DFT results

When Zr6RuTeSe [P-6] is calculated with DFT-r2SCAN, the average volume per atom is 20.8 Å³ per atom.
When the (100) facet of orthorhombic YTaN2O [Pnma] (5.7-Å-thick slab) is calculated with HISS+SOC (remark: doubtful: it includes the strain energy of another functional's geometry), the surface energy is 1.57 J/m^2.
We ran DFT-PBEsol on neutral Ar in an interstitial position in rhombohedral AgSn2TeSe3 [R-3m] (28-atom cell, μi = μi(pure element)) (remark: doubtful: a reported test of magnetic order or of stability may not show what is said of it) and found that its E_form is 0.58 eV.
We ran DFT-HSE06 on S on the O site (6-fold site) in cubic Sr6ZrO8 [Fm-3m] (3.12% S doping) and found that its lattice parameter along the a axis is 10.23 Å, its avg. dopant–NN distance (6 neighbors) is 2.715 Å and its change in average atomic volume is 2.299 %.